Computed values

When an interstitial N2 molecule in 5:1:6 amorphous In-Ga-Zn oxide (ratio In:Ga:Zn) (void-adjacent site average, E_F = E_CBM, vs. N2(g)) is calculated with DFT-HSE06 (remark: a learned potential made the glass; not checked against measurements; without dispersion), the formation energy in charge state 0 is 1.48 eV.
We ran r2SCAN+rVV10//rev-vdW-DF2 on cyclo[CH2CH2CHCHCH] adsorbed on Ru(10-15) (remark: the same calculation in rev-vdW-DF2 missed its lab check) and found that its formation energy relative to CH4(g) and H2(g) is 3.40 eV.
When SiH2OC(CF3)(CHC(CF3)(O)) adsorbed on Cu(111) is calculated with r2SCAN+rVV10//rev-vdW-DF2 (remark: the same calculation in rev-vdW-DF2 missed its lab check; some starts fell apart, so it may be short-lived), the formation energy with gas-phase H2O, CH4, SiH4, HF and H2 molecules as reference is 8.84 eV.
When atomic N adsorbed on N-terminated ε-TaN(10-11) is calculated with optB88-vdW//rev-vdW-DF2 (remark: the same calculation in rev-vdW-DF2 missed its lab check), the formation energy relative to NH3(g) and H2(g) is -0.85 eV.